Computed values

Compound, Space group, Case, Functional, Remark, Result
BaPdNiO4, Imma, "La substituting for Ba, 1 in 4", PBEsol+DMFT, -, largest lasting moment of a d shell in the paramagnet 1.868 μB; largest instantaneous moment of a d shell 1.909 μB
C1b NiMnSb (110), -, 4.1-Å-thick slab, PBEsol, -, mean distance to the nearest neighbour 2.402 Å; distance between the film's outermost nuclei 2.305 Å; shortest distance between two atoms 2.346 Å
ScPdIn2 (001), "Cmcm, orthorhombic", 3.6-Å-thick slab, HSE12s, -, density of states within about 0.2 eV of the Fermi level 1.168 states/eV per atom
Ir3Si, "I4/mcm, tetragonal", "Hf-for-Ir substitution (13-fold site), 1-in-24 replacement", r²SCAN+SOC, -, density of states within about 0.4 eV of the Fermi level 0.530 states/eV per atom
La3CuAl3Si2, P31m, -, HSE03, -, density of states within about 0.4 eV of the Fermi level 0.390 states/eV per atom
PtCu2 (11-20), "P-3m1, trigonal", 8.0-Å-thick slab, HSE12s, doubtful: it includes the strain energy of another functional's geometry, surface energy 1.81 J/m²
CrSCl, "P3m1, trigonal", "two-dimensional structure, 2 layers thick", r²SCAN+rVV10, -, magnetic moment 1.00 μB per atom
SrRh2B2, "Fddd, orthorhombic", "C-for-B substitution, 1-in-12 replacement", MACE-MPA-0 (machine-learned potential), -, substitution energy 1.43 eV
Nb2CrFe3, "P6_3/mmc, hexagonal", -, r²SCAN, doubtful, magnetic moment 0.95 μB per atom
La2AlSi2, "P4/mbm, tetragonal", "neutral La-on-Al antisite defect, 30-atom cell, chemical potentials of the pure elements", PBEsol, -, formation energy 0.88 eV
SrRuGe3, "P6_3/mmc, hexagonal", -, rev-vdW-DF2, doubtful, density of states within about 0.2 eV of the Fermi level 0.378 states/eV per atom
HgI2Cl, P1, "Se substituting for I (site 3 of 4), 1 in 16", HSE06+D3(BJ), -, computed gap between filled and empty levels 1.456 eV; net spin moment of the cell 1 μB; largest spin moment on one atom 0.452 μB
hexagonal HfB2, -, "Ir-for-Hf substitution, 1-in-8 replacement", LDA, doubtful: it includes the strain energy of another functional's geometry, substitution energy 5.20 eV
La2CuSi, "R3m, rhombohedral", -, r²SCAN, -, formation energy -0.41 eV per atom
Hf4AlP (101), "P4/mcc, tetragonal", 8.2-Å-thick slab, HSE06, -, computed band gap 0.00 eV
MgZnO2 (100), "P4/nmm, tetragonal", 9.0-Å-thick slab, r²SCAN+rVV10, -, surface energy 2.28 J/m²
Ag5Al3, "P-4m2, tetragonal", "Ga-for-Al substitution (next to 8 Ag and 4 Al), 1-in-12 replacement", r²SCAN-L, doubtful: it includes the strain energy of another functional's geometry, substitution energy 0.15 eV
InAl2P2As (010), "Cm, monoclinic", 10.0-Å-thick slab, LDA, -, electron affinity 4.60 eV
Ca6AuAg (100), "I4/mmm, tetragonal", 10.4-Å-thick slab, r²SCAN, -, density of states within about 0.2 eV of the Fermi level 0.868 states/eV per atom
SrMgSi, "Pnma, orthorhombic", "Sc-for-Sr substitution, 1-in-16 replacement", vdW-DF2, -, computed gap between filled and empty levels 0.000 eV
K3AlO3, "C2/m, monoclinic", "Cd-for-Al substitution, 1-in-4 replacement", PBEsol, -, net spin moment of the cell 1 μB; largest spin moment on one atom 0.274 μB
Pt2PdSi4, "R-3m, rhombohedral", "Ir-for-Pt substitution, 1-in-8 replacement", r²SCAN, -, density of states within about 0.4 eV of the Fermi level 0.305 states/eV per atom
SrLaPd2As2 (11-20), "P-3m1, trigonal", 4.3-Å-thick slab, mTASK, -, density of states within about 0.2 eV of the Fermi level 0.925 states/eV per atom
Y5Sc3As4P4, "C2/m, monoclinic", -, r²SCAN, -, volume 22.3 Å³ per atom
LaAu2 (110), "Imma, orthorhombic", 9.8-Å-thick slab, PBEsol, -, surface energy 1.11 J/m²
HfSn3S6Se2, P3m1, "neutral Se-on-S antisite (site 5 of 6), 36-atom cell, from the pure elements", PET-OMat-S+D3(BJ) (machine-learned potential), -, formation energy 0.52 eV
BaAg2GaSn, P4/nmm, "(100) surface, 7.1 Å film", PBEsol, -, surface energy 0.75 J/m²
Pb4SSe3, C2/m, "(010) surface, 6.4 Å film", HSE06, -, computed band gap 0.52 eV
In4AlAsSb4, Imm2, "(010) surface, 9.0 Å film", HSE06, -, surface energy 0.46 J/m²
Mg2Au3Ag3Hg, "Cm, monoclinic", -, PBEsol, -, mean distance from Ag to its 12 nearest neighbours 2.898 Å; mean distance from Hg to its 12 nearest neighbours 2.929 Å
Mg2Cd2STe3, "Pm, monoclinic", "Cl-for-S substitution, 1-in-4 replacement", HSE06, "doubtful: the k-mesh, or the interpolation on it, may be too coarse", computed widest gap near the Fermi level 1.737 eV
In3Al5N6P2, P3m1, -, r²SCAN+D3(BJ), -, density of states within about 0.4 eV of the Fermi level 0.052 states/eV per atom